When Zr3GaC in #221 is calculated with HSE06, the density of states N(E) averaged over approximately EF ± 0.2 eV is 0.358 states/eV per atom, the VRH shear modulus G is 86.35 GPa, the Young's modulus (Voigt–Reuss–Hill average) is 216.8 GPa, the single-crystal elastic constant C11 is 308.1 GPa, the single-crystal elastic constant C12 is 67.78 GPa and the single-crystal elastic constant C44 is 69.06 GPa.
When TaPd2 in #63 (+1.6% (001) biaxial strain) is calculated with LDA, the density of states N(E) averaged over approximately EF ± 0.2 eV is 0.875 states/eV per atom, the strain energy is 8.779 meV atom⁻¹ and the mean in-plane normal stress in the tension-positive convention is 4.492 GPa.
When Sr3ZnIn2 in #123 is calculated with HSE06, the density of states N(E) averaged over approximately EF ± 0.2 eV is 0.495 states/eV per atom.
When LaScZn4 in #191 is calculated with r²SCAN+SOC, the density of states N(E) averaged over approximately EF ± 0.2 eV is 0.689 states/eV per atom.
When AgAu in #129 (using the AgIn cell parameters) is calculated with LAK, the density of states N(E) averaged over approximately EF ± 0.2 eV is 0.276 states/eV per atom.
When Si4GeSn3 in Pmm2 (+1.6% biaxial strain in the (010) plane) is calculated with r2SCAN, the density of states N(E) averaged over approximately EF ± 0.2 eV is 0.026 states/eV per atom, the strain energy is 6.072 meV atom⁻¹ and the mean in-plane normal stress in the tension-positive convention is 2.310 GPa.
We ran vdW-DF-cx on NbAgCo3Ni in #160 (-0.75% (0001) biaxial strain) and found that its density of states N(E) averaged over approximately EF ± 0.2 eV is 1.051 states/eV per atom, its spin polarisation in the vicinity of the Fermi level is -46.00 % and its maximum atom-resolved spin moment is 0.985 μ_B.
When HfNbZn6 in P4/mmm is calculated with r2SCAN, the density of states N(E) averaged over approximately EF ± 0.2 eV is 0.453 states/eV per atom.